RbAlSiO4 (P6_3), under uniaxial strain of -1.5% in the [11-20] direction by PET-OMAD-S+D3(BJ) (machine-learned potential) → energy relative to the unstrained cell 0.901 meV/atom, uniaxial stress, positive in tension -1.317 GPa
RbYAl8 (C2/m), (010) in-plane biaxial strain of +0.5% by LDA → energy relative to the unstrained cell 0.399 meV/atom, mean in-plane stress, positive in tension 0.591 GPa
cubic BaTiO3 (Pm-3m), +2.25% shear strain between [001] and [110] by PET-OMat-S (machine-learned potential) → energy relative to the unstrained cell 2.489 meV/atom, shear stress 2.684 GPa
ScInAl2N4 (I-4), -3% (001) biaxial strain, out-of-plane dimension fixed by PET-OMAD-S (machine-learned potential) → energy relative to the unstrained cell 27.08 meV/atom, mean in-plane stress, positive in tension -12.32 GPa